Computed values

[DFT-r2SCAN] hausmannite (manganese(II,III) oxide) (remark: the highest polar mode's): Γ-point TO mode frequency = 590 cm^-1
[RPBE] rock-salt EuSe (Fm-3m): Γ-point TO mode frequency = 119 cm^-1 [observed: zone-centre TO phonon 130 cm⁻¹ (cubic, 4.2 K, Raman scattering)]
[optB86b-vdW] B1 lithium chloride: Γ-point TO mode frequency = 204 cm^-1 [observed: zone-centre TO phonon 191 cm⁻¹ (table mostly at 300 K)]
[PET-MAD, harmonic, on a structure that the potential relaxed and DFT didn't] B3 aluminum phosphide: Γ-point TO mode frequency = 433 cm^-1 [observed: zone-centre TO phonon 439 cm⁻¹ (sphalerite, 298 K)]